DFT results

Within r²SCAN, hexagonal TaCoRh (P6₃/mmc) is found to have a θCW of 98 K.

Within r2SCAN with spin–orbit coupling, tetragonal NbNi₁₂Al₃ (P4/mmm) is found to have a magnetic anisotropy constant K of 0.13 MJ/m³ and a magnetocrystalline anisotropy (MCA) of 0.029 meV per magnetic atom.

Within r²SCAN, trigonal Co₂Ni₇ (P3̄1m) is found to have a hyperbolic bandwidth of 0.00 eV.

Within r2SCAN+rVV10, AuAsTe (Pca21) is found to have a principal component of the electric field gradient at the gold site of 25.5 ×10²¹ V/m², an EFG asymmetry parameter η at the Au site of 0.06, a magnitude of e²qQ/h at the Au site of 338 MHz and a highest-frequency Au NQR line of 169 MHz.

Within r²SCAN, orthorhombic Mg₅Pt₆Au (Immm) is found to have a principal component of the electric field gradient at the gold site of -10.7 ×10²¹ V/m², an EFG asymmetry parameter η at the Au site of 0.18, a magnitude of e²qQ/h at the Au site of 142 MHz and a highest-frequency Au NQR line of 71.3 MHz.

Within HSE06 with spin–orbit coupling, orthorhombic bismuth oxysulphide (Bi₂O₂S) (Pnnm) is found to have a ratio of a-axis electrical conductivity to relaxation time at 600 K without doping of 4.7e-05 ×10¹⁸ per Ω m s, an intrinsic electrical conductivity in the b direction divided by the relaxation time at 600 K of 1.8e-05 ×10¹⁸ per Ω m s and an intrinsic c-axis conductivity per unit relaxation time (σc/τ) at T = 600 K of 5.2e-05 ×10¹⁸ per Ω m s.

Within r²SCAN, the Mössbauer signal from 197Au nuclei in orthorhombic RhAuZn₆ (Fmmm) is found to have a gold quadrupole splitting Δ of -2.13 mm/s, a principal component of the electric field gradient at the gold site of -19.6 ×10²¹ V/m² and an EFG asymmetry parameter η at the Au site of 0.37.

The 197Au Mössbauer spectrum of PtAuSn6 (C2/m) was studied in r²SCAN, where its gold quadrupole splitting Δ equals 0.71 mm/s, its principal component of the electric field gradient at the gold site equals 6.62 ×10²¹ V/m² and its EFG asymmetry parameter η at the Au site equals 0.26.

Within r2SCAN+rVV10, tetragonal Sr₈AuAs₅ (I4̄) is found to have a principal component of the electric field gradient at the gold site of -2.35 ×10²¹ V/m², an EFG asymmetry parameter η at the Au site of 0.00, a magnitude of e²qQ/h at the Au site of 31.1 MHz and a highest-frequency Au NQR line of 15.6 MHz.

Within r²SCAN, SrB12H12 (P31c) (at 300 K) is found to have a 50% thermal conductivity accumulation frequency of 52 cm^-1 and a 90% thermal conductivity accumulation frequency of 86 cm^-1.

A neutral S vacancy in Cs2LiNbS4 (P-1) (site 2i at 0.38 0.06 0.83, S-rich) was studied in r2SCAN+rVV10, where its E_form equals 3.9 eV.

Within r2SCAN+rVV10 with HSE06 band edges, 1L-Bi₂Te₂S/1L-MoSi₂N₄ is found to have a CBO (top layer relative to the bottom layer) of -1.403 eV.